Simulation summary

According to PBEsol, Au4Cu4In (space group I4/m) has a B0 of 143 GPa.

According to HSE06, In₂SnTeO₈ (space group Cmmm, no. 65) has a calculated minimum direct band gap of 2.558 eV.

According to r2SCAN, the (100) face of CuSn₄ (space group P4/nbm, no. 125) (9.4 Å thin film) has an average distance from each atom to its closest neighbor of 2.666 Å, a separation of the film's two opposite outermost atomic planes of 8.611 Å and a shortest interatomic contact of 2.646 Å.

According to rVV10, ordered BiInTe₁.₅S₁.₅ (space group Pm, no. 6) has an average volume per atom of 29.9 A^3/atom.

According to rev-vdW-DF2, a sheet of SnMoSe3Te (space group Pm) (1 layer) has a density of states N(E) averaged over approximately EF ± 0.2 eV of 0.437 states/eV per atom.

At the HSE06 level, the (110) face of VPtGa (space group I4mm, no. 107) (5.9 Å thin film) shows an E_vac − EF of 4.34 eV.

At the r2SCAN level, a neutral yttrium monovacancy in YScGa₂N₄ (space group P2/m, no. 10) (32 atoms per supercell) shows a net magnetic moment of the simulation cell (spin only) of 3 Bohr magnetons and a max. atomic spin moment ms of 0.364 Bohr magnetons.

At the r2SCAN level, the (101) face of Ca₄La₂As₃O₂ (space group I4/mmm, no. 139) (4.4 Å thin film) shows an average distance from each atom to its closest neighbor of 2.476 Å, a separation of the film's two opposite outermost atomic planes of 3.755 Å and a shortest interatomic contact of 2.274 Å.

According to r2SCAN, La2Ni2O5 (space group C2/c) has a calculated bandgap energy of 0.63 eV.

At the BEEF-vdW level, HfTiNbTe6 (space group Cm) shows an average volume per atom of 30.3 A^3/atom.

According to PET-MAD-S 1.6 (machine-learned potential), an indium dopant on a zinc site in SrCaZnPAs (space group Cmc2₁, no. 36) (1-in-6 replacement) has a substitution energy E_sub of 0.55 eV.

According to rev-vdW-DF2, the (112̄0) face of ordered Hf₀.₅Zr₀.₅As₀.₅P₀.₅ (space group P3̄m1, no. 164) (7.4 Å thin film) (remark: doubtful: it includes the strain energy of another functional's geometry) has a surface energy per unit area of 1.91 J/m2.

At the HISS level, the (111) face of Y₆Al₂O (space group Fm3̄m, no. 225) (5.5 Å thin film) shows a density of states N(E) averaged over approximately EF ± 0.2 eV of 0.977 states/eV per atom.

According to PET-OMAD-S (machine-learned potential), La2AgGa2 (space group P4/mbm) has an average volume per atom of 23.6 A^3/atom.

At the r²SCAN+rVV10 level, TlHfSe₂Cl (space group P2₁/m, no. 11) shows a harmonic average of the effective mass of holes over crystal directions of 0.584 mₑ.

At the r2SCAN level, a germanium dopant on a phosphorus site in lacroixite (NaAlPO₄F) (1-in-4 replacement) shows a net magnetic moment of the simulation cell (spin only) of 1 Bohr magnetons and a max. atomic spin moment ms of 0.307 Bohr magnetons.

According to PBEsol, the (100) face of AgIBr₂ (space group C2/m, no. 12) (3.7 Å thin film) has an ionization energy of 5.32 eV.

At the r2SCAN level, the (010) face of Ta₂W₂C₃Si (space group C2/m, no. 12) (6.1 Å thin film) shows a density of states N(E) averaged over approximately EF ± 0.2 eV of 0.428 states/eV per atom.

At the r2SCAN level, the (101̄0) face of Sc₂InN (space group P6₃/mmc, no. 194) (11.2 Å thin film) shows a density of states N(E) averaged over approximately EF ± 0.2 eV of 0.627 states/eV per atom.

According to r²SCAN+SOC, the (001) face of WPt₂ (space group Cmcm, no. 63) (9.0 Å thin film) has a surface energy per unit area of 2.15 J/m2.

According to r2SCAN, Zn3Ga2Sn3N8 (space group P-4) has a ΔHf of -0.18 eV atom⁻¹.

According to HSE06, the (010) surface of Pb4CdS5 (space group Immm) (11.7 Å film) has a calculated bandgap energy of 1.75 eV.

At the HSE06 level, V2ZnN (space group R-3m) shows a density of states N(E) averaged over approximately EF ± 0.4 eV of 0.477 states/eV per atom.

According to HSE06, a gallium dopant on a cadmium site (site 1 of 3) in ordered CdS₀.₇₅Se₀.₂₅ (space group Pmn2₁, no. 31) (1-in-16 replacement) has a calculated maximum gap around the Fermi energy of 1.842 eV and a calculated highest occupied to lowest unoccupied eigenvalue gap of 0.000 eV.